Calculated properties

| Formula | System | Method | Remark | Bader charge of the attacked Zr [e] | Bader charge of the leaving O [e] | Bader charge of the molecule's N [e] | Bader charge of the transferred H [e] |
|---|---|---|---|---|---|---|---|
| amorphous phase of Zr2Al2O7 | reaction Zr-O + NH3 → Zr-NH2 + H-O of one molecule with one Zr-O bond, at one 2.03 Å bond picked for a low transition state and for a low product, with the attacked Zr bonded to 7 O, and the leaving O to 1 Al and 2 Zr at angles of 104° and 129° to the bond, with the molecule beside it, before it reacts | r²SCAN+rVV10 | a learned potential made the glass; other bonds change too | 2.66 | -1.45 | -1.41 | 0.45 |